First-principles data

compound; space group; theory; theoretical energy band gap [eV]
Nb2Mo2S7Se; Cm; r2SCAN+D3(BJ); 0.00